We ran transition-state theory on RPBE//r2SCAN+rVV10 on the etch step (*NH)SiF3 + HF(g) + H2O(g) → *NH2 + H2O(g) + SiF4(g) (HF breaking the last Si-N back bond, with H2O as the proton's relay) on OH-terminated SiO₂(101) (α-cristobalite, single silanols, 4.9 OH nm⁻²) (lateral cell size: 1.63 nm²) (remark: r2SCAN+rVV10 missed its lab check on barriers; a lower path may exist) and found that its log10 of the elementary-step rate constant in s⁻¹ from the adsorbed state at T = 25 °C is -6.2, its log10 of the elementary-step rate constant in s⁻¹ from the adsorbed state at T = 250 °C is 1.0 and its log10 of the elementary-step rate constant in s⁻¹ from the adsorbed state at T = 600 °C is 4.9.
We ran transition-state theory on rev-vdW-DF2//r2SCAN+rVV10 on the reaction Si3H8(g) → Si3H7* + H* (dissociative adsorption) at two bonded surface atoms (bare Si and bare Si) on otherwise hydrogen-terminated Si(110) surface (computational cell spanning 1.25 nm^2) (remark: r2SCAN+rVV10 missed its lab check on barriers) and found that its log10 surface reaction rate constant (s⁻¹, from the adsorbed state, 800 °C) is 10.0 and its log10 surface reaction rate constant (s⁻¹, from the adsorbed state, 1000 °C) is 10.3.
We ran transition-state theory on r2SCAN+rVV10 on the reaction GeH4(g) → GeH3* + H* (dissociative adsorption) at the two atoms of one dimer (bare Si and bare Si) on clean Si(001)-(2×1) surface with a nearby Ge atom in the nearest equivalent top site without a bond to the reaction site (2.36 nm² simulation cell) (remark: this method missed its lab check on barriers) and found that its log10 k_ads→TS (k in s⁻¹) at 800 °C is 10.5 and its log10 k_ads→TS (k in s⁻¹) at 1000 °C is 10.8.